| crystal | space group | functional | remark | E − E(P21/c) [meV per atom] |
|---|---|---|---|---|
| polar orthorhombic HfO2 | Pca2_1 | LDA | doubtful: it includes the strain energy of another functional's geometry | 11.24 |
| rutile-type ZrO2 | - | PBEsol | - | 77.07 |
| Bi2O3 | P-3m1 | PBE+D3(BJ) | doubtful: it includes the strain energy of another functional's geometry | 0.49 |
| ilmenite-type MgSiO3 | - | PBE | - | 113.2 |
| TiO2 | P4_2/nmc | PBE | doubtful: it includes the strain energy of another functional's geometry | 76.90 |
| ZrHfO4 | I4_1/a | PBEsol | - | -30.41 |
| ZrSe2 | P4_2/nmc | optB88-vdW | - | 172.4 |
| tetragonal WO3 | P4/ncc | PBEsol | - | 2.58 |
| K2NiF4-type Ca2GeO4 | I4/mmm | PBE | doubtful: it includes the strain energy of another functional's geometry | 106.8 |
| AsS | P6_3mc | LDA | doubtful: it includes the strain energy of another functional's geometry | 440.6 |
| Ag2Te | I4/mmm | PBE | doubtful: it includes the strain energy of another functional's geometry | 36.10 |
| WCaSr2O6 | Pmmn | PBE | doubtful: it includes the strain energy of another functional's geometry | 56.21 |
| HfSe2 | Pca2_1 | PET-MAD-S 1.6 (machine-learned potential) | doubtful: it includes the strain energy of another functional's geometry | 32.77 |
| TiSnPb2O6 | P4mm | AM05 | doubtful: it includes the strain energy of another functional's geometry | -11.81 |
| AgF2 | P4_2/mnm | PET-MAD-S 1.6 (machine-learned potential) | doubtful: it includes the strain energy of another functional's geometry | 18.93 |
| TcO2 | I41/amd | MACE-MPA-0 (machine-learned potential) | - | 193.0 |
| tetragonal RbH2PO4 | - | PBE | - | 3.18 |
| ZnGeN2 | P3m1 | PBE+D3 | doubtful: it includes the strain energy of another functional's geometry | 125.6 |